Simulation summary

Crystal & Space group & System & Method & Remark & Result \\
\hline
H_fcc/Ru(0001) at θ_H = 1 & - & N atom (bonded to H, and to 3 Ru of the surface) of intact adsorbed NH, coverage 0.99 per nm² & r2SCAN on r2SCAN+rVV10 geometries & at best metastable, as a reacted form is lower; a bond of the surface opens & Bader effective charge of nitrogen in the ground state -1.02 e; final-state Bader charge of N, including the core-hole charge -1.11 e; adsorbate Bader electron gain in the core-hole state (overstates charge transfer) 0.90 \\
aluminum interstitial in amorphous Na$_2$Si$_2$O$_5$ & - & charge +3, mean over cells & r²SCAN & a learned potential made the glass & q$_{Bader}$(Al) at the migration saddle 2.58 e; total magnetisation at the diffusion saddle point 0 μ_B; d$_{NN}$(Al) at the migration transition state 1.75 Å; strain energy of the glass at the transition state of migration 8.23 eV \\
isolated neutral N–In atom pair & - & lowest electronic state found, head-on collision, by centre-of-mass energy & scalar-relativistic PBE0 & not checked against measurements & minimum interatomic separation R$_{min}$ in a collision at 1 eV 1.619 Å; minimum interatomic separation R$_{min}$ in a collision at 3 eV 1.511 Å; minimum interatomic separation R$_{min}$ in a collision at 10 eV 1.327 Å; minimum interatomic separation R$_{min}$ in a collision at 30 eV 1.116 Å; minimum interatomic separation R$_{min}$ in a collision at 100 eV 0.863 Å; minimum interatomic separation R$_{min}$ in a collision at 300 eV 0.649 Å \\
SiO$_2$(101) (α-cristobalite, single SiOH: 4.9 nm⁻²) & - & Hf atom (bonded to 4 Br, and to 2 O of the surface) of intact adsorbed HfBr4, coverage 0.61 per nm² & PBEsol ΔSCF on r2SCAN+rVV10 geometries & not checked against measurements; less sure for a transition metal in a compound & Hf 4f7/2 CLS relative to Hf coordinated to 4 Br in an isolated HfBr$_4$ molecule -0.82 eV \\
amorphous oxide of Ga and Zn in the atomic ratio 1:2 & - & Ga atom (bonded to 4 O; 3.16 Å from the defect) at an O vacancy holding two H (charge 0; as two H on metals; the missing O was bonded to 2 Ga and 1 Zn; nearest metals Ga at 1.8 Å, Zn at 2.0 Å, Zn at 2.5 Å, Zn at 2.6 Å and Zn at 3.5 Å) & LAK on r2SCAN geometries & such values missed their lab check; a learned potential made the glass; includes a lasting rearrangement of the glass & nuclear quadrupole coupling constant C_Q of ⁷¹Ga 15.0 MHz \\
amorphous In-Ga-Zn oxide (In:Ga:Zn = 1:1:4) & - & Zn atom (neighbours O at 1.95, 1.96 and 1.99 Å; H at 1.67 Å; nearest metal Zn at 2.79 Å; 1.67 Å from the defect) at interstitial H (charge -1; as H on metal; nearest metals Zn at 1.7 Å, Zn at 1.8 Å, Zn at 2.2 Å, Zn at 2.7 Å and Zn at 2.9 Å) & HSE06 ΔSCF on r2SCAN geometries & not checked against measurements; a learned potential made the glass; usually not the lowest form at this charge; without the cell's charged background, about 0.2 eV higher per unit of positive charge & zinc 2p core-level binding energy minus its mean value in the film without defects 0.13 eV \\
hexagonal MoBr$_3$ & P6$_3$/mcm & - & rev-vdW-DF2 & has imaginary modes; open d shells are described poorly without a U & phonon cutoff frequency ν$_{max}$, excluding LO–TO splitting 251 cm⁻¹; ZPE 0.024 eV per atom; phonon entropy at 298 K per mole of formula units 166.9 J/(mol K) \\
rock-salt ZnO & - & stress-free, space group Fm-3m, pseudocubic axes a ≤ b ≤ c & LDA & this method missed its lab check & cell parameter a 4.217 Å; cell parameter along the b axis 4.217 Å; c-axis length 4.217 Å; V$_f$.u. 18.74 Å^3 \\
Hf–N bond-breaking step in wet etching of surface-oxidized hafnium nitride by aqueous HF with H$_3$O⁺ (Hf(OH)$_3$-NH$_2$ cluster) & - & 3 further explicit waters, etchant at 1 mol/L, its parts already together, a path on which the metal first binds the new group & B3LYP-D4/C-PCM & this method missed its lab check; the metal has fewer neighbors than in many solids, so may react far more easily than its film; the metal may hold too few waters; ωB97M-V's barriers on metals are below measured ones & Gibbs free energy rise ΔG (25 °C, between the two barrier-defining points of ωB97M-V) 50.0 kJ/mol \\
initially bare MgO(100) with 8.5 O per nm² removed and 2 F put in place of each & - & reaction O(surface) + F2(g) → 2 F(surface) + 1/2 O2(g), 1.41 nm² cell & RPBE//r2SCAN+rVV10 & not checked against measurements; a rebuilt layer, which a real surface needn't reach & mean energy of reaction for building up this coverage from zero -5.05 eV \\
the gas-phase reaction MoOCl4 + Si(OH)(CH3)(OSiH3)2 → MoO(OSi(CH3)(OSiH3)2)Cl3 + HCl & - & second reactant: a molecular model of a silanol beside a methyl; surface modeled: a low-k organosilicate & r2SCAN-D4//ωB97X-D3(BJ) & not checked against measurements; the new group bends back onto the metal, which a surface may not allow & heat of reaction ΔH at 298 K -33.2 kJ/mol \\
GaAs (F-43m) with Zn on 3.12% of the Ga sites (6.9×10²⁰ cm⁻³) & - & periodic array of neutral dopants, at the undoped r2SCAN lattice, no spin-orbit coupling & TASK on r2SCAN geometries & the same calculation in HSE06 missed its lab check & Burstein–Moss shift of the undoped host at the same hole concentration in the rigid-band approximation 0.421 eV; optical effective mass of the undoped host at the same hole concentration in the rigid-band approximation 0.400 m₀; unscreened plasma energy of the undoped host in the rigid-band approximation at the same hole concentration 1.54 eV \\
amorphous InGaZnO4 of low density (4.75 g/cm³) & - & O atom (neighbours Zn at 1.91 Å (which has 4 O), In at 2.07 Å (4 O), In at 2.20 Å (5 O); 2.87 Å from the defect) at an O vacancy (charge 0; the missing O was bonded to 3 In; nearest metals In at 1.8 Å, In at 1.9 Å, In at 2.3 Å, Ga at 3.2 Å and Zn at 3.6 Å) & r2SCAN ΔSCF & not checked against measurements; a learned potential made the glass & oxygen 1s core-level binding energy minus its mean value in the film without defects -0.62 eV \\
monoclinic ordered Hf$_{0.5}$Zr$_{0.5}$O$_2$ & P2$_1$ & W$_{Zr}$ center, an ordered alloy, in the growth that favours it most, with chemical potentials relative to the elements of 0 eV for W and -4.94 eV for Zr & r2SCAN with HSE06 band edges & not checked against measurements & formation energy in the +2 charge state with the Fermi level at the valence band maximum -5.48 eV; formation energy in the +1 charge state with the Fermi level at the valence band maximum -2.43 eV; formation energy in the 0 charge state with the Fermi level at the valence band maximum 0.91 eV; formation energy in the -1 charge state with the Fermi level at the valence band maximum 5.96 eV; formation energy in the -2 charge state with the Fermi level at the valence band maximum 10.55 eV; formation energy in the -3 charge state with the Fermi level at the valence band maximum 15.41 eV \\
bare tungsten(110) & - & reaction SiMe2(nOct)(NMe2) → SiMe2(nOct)* + NMe2* (SiMe2(nOct)(NMe2) = (dimethylamino)dimethyl(octyl)silane), 1.48 nm² cell, gas at 10 Pa & transition-state theory on rev-vdW-DF2//r2SCAN+rVV10 & this method missed its lab check on sticking probabilities; a lower path may exist; crowded by its periodic images; with estimated vibrations & lg(k/s⁻¹) for the reaction starting from the adsorbed state, 250 °C 5.7 \\
clean Si(111)-(2×2) with adatoms & - & reaction Ge2H6(g) → GeH3* + GeH3* (dissociative adsorption; GeH3 goes to the Si rest atom and GeH3 to the Si adatom) at an adatom and the nearest rest atom (bare Si and bare Si), 1.54 nm² cell & r2SCAN+rVV10 & not checked against measurements & adsorption energy prior to reaction, negative for binding -0.38 eV; reaction energy from separated reactants to product -2.18 eV \\
the reaction acac* + HCOOH* → Hacac* + HCOO* on Rh(111) & - & Hacac: acetylacetone (enol), acac: acetylacetonate & harmonic transition-state theory on rev-vdW-DF2 & this method missed its lab check on barriers & log10 of the forward rate coefficient in s⁻¹ per surface site at 200 °C, for unit coverages of the reactants 12.4; log10 of the forward rate coefficient in s⁻¹ per surface site at 300 °C, for unit coverages of the reactants 12.3; log10 of the forward rate coefficient in s⁻¹ per surface site at 400 °C, for unit coverages of the reactants 12.3; log10 of the reverse reaction rate per site in s⁻¹ at unit coverages and 300 °C 9.2 \\
bare amorphous Al2O3 & - & reaction Al(CF3COO)3* + 3 H* (on O) → Al vacancy holding 3 H + Al(CF3COO)3(g) at a top Al atom (originally bonded to 3 O), 1.11 nm² cell & r2SCAN+rVV10 & not checked against measurements; crowded by its periodic images; one patch of a glass that a learned potential made & energy required for desorption of the etch product 5.12 eV \\
hydroxylated monoclinic HfO2(-111), with 2.3 terminal OH and 2.3 bridging OH per nm² & - & Br atom (in Br3Hf; bonded to Hf, and to Hf of the surface; Br-Hf 2.75 Å, Br-surface Hf 2.88 Å) of the adsorbed product of the step O-H* + HfBr4 → O-HfBr3* + HBr, coverage 0.76 per nm² & r2SCAN+rVV10 & the product may have lower forms & height h above the top non-H atom of the adsorbate-free slab 1.1 Å \\
MgNi6Si6 & P6/mmm & r2SCAN structure & HSE & - & a-axis ρ₀λ figure of merit in the constant-mean-free-path approximation 24.0 ×10⁻¹⁶ Ω m²; c-axis ρ₀λ figure of merit in the constant-mean-free-path approximation 8.42 ×10⁻¹⁶ Ω m²; resistivity-mean free path product ρλ in the constant-λ approximation (from the orientationally averaged conductivity) 14.8 ×10⁻¹⁶ Ω m² \\
TaF$_4$_ad on N-term. ε-TaN(10$\bar{1}$1) & - & - & rev-vdW-DF2 & - & adsorption-induced change in zero-point energy 0.04 eV; net charge of the adsorbed species by Bader analysis -0.80 e; ΔΦ upon adsorption (1 adsorbate per 1.12 nm²) 0.29 eV; highest harmonic vibrational frequency of the adsorbate 625 cm⁻¹ \\
the gas-phase dissociation InMeCl2⁺ → InMeCl⁺ + Cl & - & - & ωB97M-V//ωB97X-D3(BJ) & not checked against measurements & dissociation energy D_0 1.00 eV \\
amorphous Si$_3$N$_4$, surface groups: 4.3 NH$_2$/nm² + 4.3 NH/nm² & - & MoCl5 adsorbed on a full inhibitor layer of CF3COOH (bound by CF3COOH + NH2* → C2O2F3* + NH3; 3.4 per nm²), 1.16 nm² cell & optB88-vdW//r2SCAN+rVV10 & not checked against measurements; one patch of a glass that a learned potential made; the slab has a lower form & adsorption energy of the intact molecule, negative when bound -0.82 eV \\
SiF adsorbed on Mo(321) & - & 1.11 nm² cell & RPBE//rev-vdW-DF2 & at best metastable in rev-vdW-DF2; a forced packing, past saturation & average formation energy per adsorbate at a coverage of 12.6 nm⁻², relative to gas-phase HF, SiH$_4$ and H$_2$ -1.63 eV \\
cation–anion codoped Pca2₁ ZrO$_2$ (Ga on 6.25% of cation sites, F on 3.12% of anion sites) & - & stress-free, one quasi-random Zr30Ga2O62F2 cell & GGA-PBEsol & not checked against measurements & average high-frequency dielectric constant ε$_∞$ 5.38 \\
GaN & - & W$_{Ga}$ center, charge +3, no free-carrier scattering, averaged over directions & HSE06 (partly with r2SCAN force constants) + T-matrix and Boltzmann transport & the same calculation in r2SCAN missed its lab check on dopants that give free carriers; the defect's scattering is probably a little low; from a small supercell, whose images affect the defect strongly & κ$_{ph}$ (T = 300 K, n$_{def}$ = 1 × 10¹⁷ cm⁻³) 238 W m-1 K-1; lattice thermal conductivity at 300 K for a defect concentration of 1 × 10¹⁸ cm⁻³ 230 W m-1 K-1; 300 K lattice thermal conductivity at a defect density of 1E19 cm-3 183 W m-1 K-1; k$_{ph}$ (300 K, defect conc. 1e20 cm⁻³) 90.0 W m-1 K-1; κ$_{lat}$(300 K) at a defect concentration of 1×10²¹ cm⁻³ 31.9 W m-1 K-1 \\
Si$_{0.5}$Ge$_{0.5}$(100)-2×1 surface with one chlorine atom bonded to each end of every dimer & - & reaction Cl* + SiH3Me → H* + SiH2MeCl (SiH3Me = methylsilane), 1.22 nm² cell & r2SCAN+rVV10 & this method missed its lab check on barriers; one random arrangement of the alloy & barrier height measured from the adsorbed state 1.24 eV; ΔE‡ relative to the separated reactants 1.04 eV \\
2H-MoS$_2$ & - & W$_{Mo}$-O$_{S}$ associate, 2H polytype, at the measured lattice, charge 0, Cs symmetry, local vibrational mode: the highest of 3 & RPBE & - & harmonic vibrational wavenumber 535 cm⁻¹ \\
Sn-doped rutile TiO$_2$ (1 Sn replacing Ti in 8 formula units) & - & (110) film at +2% biaxial strain, space group Cm & r2SCAN+rVV10 & not checked against measurements & strain energy relative to the unstrained cell 32.2 meV per formula unit; mean biaxial stress (negative if compressive) 7.4 GPa \\
tin substituted for silicon at the (110) twin boundary in MnP-structured NiSi & - & one solute atom per 0.68 nm² & r²SCAN & not checked against measurements & lowest segregation energy, referenced to a substitutional site in bulk NiSi (negative values favour segregation) -0.12 eV \\
bare NiAl(110) & - & O atom (in OS; bonded to S, and to Al of the surface) of reacted SOCl2 (split into OS (on Al and Ni) and 2 × Cl (on Al and Ni)), coverage 1.08 per nm² & PBEsol ΔSCF on r2SCAN+rVV10 geometries & not checked against measurements; other products may be lower & O 1s BE shift (after adding the work function of the surface without adsorbates, reference: O attached to S in SOCl$_2$ vapor) -4.26 eV \\
gas-phase reaction Al(CH3CH(CH3)O)(CH3)2 + cyclo[OSiH2OSiH2] → Al(OSiH2OSiH2CH3)(CH3CH(CH3)O)(CH3) & - & second reactant: a molecular model of a siloxane ring of two Si; surface modeled: silica & ωB97M-V//ωB97X-D3(BJ) & not checked against measurements & Δ‡H at 298 K (singlet PES, referenced to separated reactants) -51.7 kJ/mol \\